Crystal & Symmetry & Functional & Result \\
\hline
Fe2VF6 & P4_2/mnm & DFT-r2SCAN & formation energy per atom -2.59 eV per atom \\
ZrIrB & Pmma & DFT-r2SCAN & magnetization M 0.00 μB/atom \\
V2Co2GaSb & I-42d & r2SCAN+rVV10 & formation energy per atom -0.23 eV per atom \\
Gd2AsCl2 & P-3m1 & r2SCAN+rVV10 & mean atomic volume 26.2 Å³ per atom \\
Li2FeO3 & Cmc2_1 & r2SCAN+U & calculated Eg^dir 0.86 eV \\
MnFeO3 & Cc & r2SCAN+U & formation energy with respect to competing phases 32 meV per atom \\
Th(PO4)F & P21/m & DFT-r2SCAN & calculated VBM–CBM gap 5.40 eV \\
CsAuCl2 & R-3m & r2SCAN+rVV10 & magnetization M 0.00 μB/atom \\